First-principles data

Q: What does DD-PBE0 + transition-state theory with r2SCAN prefactors give for interstitial hydrogen in amorphous indium gallium zinc oxide (In:Ga:Zn = 2:1:1) (171-atom supercell, sample 1) (remark: a learned potential made the glass; the activation energy is too high, to judge by measurements)?
A: The activation energy for defect diffusion (charge +1, 100–400 °C) is 1.11 eV and the Arrhenius pre-exponential of the diffusivity as log10(D$_0$ in cm²/s), q = +1, T = 100–400 °C is -1.1.

Task: estimate the HSE06 (relaxed in HSE06) + transition-state theory with r2SCAN prefactors result for an O vacancy in amorphous In-Zn oxide (In:Zn = 2:1) (168-atom sample no. 6) (remark: a learned potential made the glass; not checked against measurements).
Answer: activation energy for defect diffusion (charge +2, 100–400 °C) 0.90 eV and Arrhenius pre-exponential of the diffusivity as log10(D$_0$ in cm²/s), q = +2, T = 100–400 °C -1.5

Task: estimate the HSE06 (relaxed in HSE06) + transition-state theory with r2SCAN prefactors result for interstitial H in amorphous In-Ga oxide (In:Ga = 3:1) (180-atom sample no. 4) (remark: a learned potential made the glass; the activation energy is too high, to judge by measurements).
Answer: activation energy for defect diffusion (charge +1, 100–400 °C) 1.01 eV and Arrhenius pre-exponential of the diffusivity as log10(D$_0$ in cm²/s), q = +1, T = 100–400 °C -2.0

Task: estimate the HISS + transition-state theory with r2SCAN prefactors result for hydrogen interstitial (H_i) in a-InGaZnO$_4$ quenched at a rate of 270 K/ps (168-atom supercell, sample 4) (remark: a learned potential made the glass; the activation energy is too high, to judge by measurements).
Answer: activation energy for defect diffusion (charge +1, 100–400 °C) 1.49 eV and Arrhenius pre-exponential of the diffusivity as log10(D$_0$ in cm²/s), q = +1, T = 100–400 °C -1.8

Q: What does HSE06 + transition-state theory with r2SCAN prefactors give for H_i in a-In-Ga-O (In:Ga = 1:1) (180-atom supercell, sample 2) (remark: a learned potential made the glass; the activation energy is too high, to judge by measurements; the highest saddle's energy is only estimated)?
A: The activation energy for defect diffusion (charge +1, 100–400 °C) is 1.31 eV and the Arrhenius pre-exponential of the diffusivity as log10(D$_0$ in cm²/s), q = +1, T = 100–400 °C is -1.1.

Q: What does HISS + transition-state theory with r2SCAN prefactors give for interstitial H in amorphous Ga-Zn oxide (Ga:Zn = 2:1) (168-atom sample no. 5) (remark: a learned potential made the glass; the activation energy is too high, to judge by measurements)?
A: The activation energy for defect diffusion (charge +1, 100–400 °C) is 1.21 eV and the Arrhenius pre-exponential of the diffusivity as log10(D$_0$ in cm²/s), q = +1, T = 100–400 °C is -1.5.

Task: estimate the HISS + transition-state theory with r2SCAN prefactors result for O-site vacancy in amorphous quaternary In–Ga–Zn–O, In:Ga:Zn = 2:3:1 (averaged over samples) (remark: a learned potential made the glass; not checked against measurements).
Answer: activation energy for defect diffusion (charge +2, 100–400 °C) 1.63 eV

Task: estimate the HSE06 (relaxed in HSE06) + transition-state theory with r2SCAN prefactors result for H_i in a-Ga-Zn-O (Ga:Zn = 5:1) (174-atom supercell, sample 5) (remark: a learned potential made the glass; the activation energy is too high, to judge by measurements).
Answer: activation energy for defect diffusion (charge +1, 100–400 °C) 1.13 eV and Arrhenius pre-exponential of the diffusivity as log10(D$_0$ in cm²/s), q = +1, T = 100–400 °C -2.0

Q: What does HSE06 (relaxed in HSE06) + transition-state theory with r2SCAN prefactors give for interstitial hydrogen in amorphous indium gallium zinc oxide (In:Ga:Zn = 4:2:3) (168-atom supercell, sample 1) (remark: a learned potential made the glass; the activation energy is too high, to judge by measurements)?
A: The activation energy for defect diffusion (charge +1, 100–400 °C) is 1.56 eV and the Arrhenius pre-exponential of the diffusivity as log10(D$_0$ in cm²/s), q = +1, T = 100–400 °C is -0.1.

Q: What does HSE06 (relaxed in HSE06) + transition-state theory with r2SCAN prefactors give for interstitial hydrogen in amorphous indium gallium zinc oxide (In:Ga:Zn = 1:3:6) (154-atom supercell, sample 1) (remark: a learned potential made the glass; the activation energy is too high, to judge by measurements)?
A: The activation energy for defect diffusion (charge +1, 100–400 °C) is 1.19 eV and the Arrhenius pre-exponential of the diffusivity as log10(D$_0$ in cm²/s), q = +1, T = 100–400 °C is -1.4.

Task: estimate the HSE06 (relaxed in HSE06) + transition-state theory with r2SCAN prefactors result for O-site vacancy in amorphous quaternary In–Ga–Zn–O, In:Ga:Zn = 1:1:4 (averaged over samples) (remark: a learned potential made the glass; not checked against measurements).
Answer: activation energy for defect diffusion (charge +2, 100–400 °C) 1.54 eV

Task: estimate the HISS + transition-state theory with r2SCAN prefactors result for O-site vacancy in amorphous quaternary In–Ga–Zn–O, In:Ga:Zn = 10:1:1 (177-atom supercell, sample 7) (remark: a learned potential made the glass; not checked against measurements; the highest saddle's energy is only estimated; corrected for the glass's own relaxation).
Answer: activation energy for defect diffusion (charge +2, 100–400 °C) 1.30 eV and Arrhenius pre-exponential of the diffusivity as log10(D$_0$ in cm²/s), q = +2, T = 100–400 °C -1.7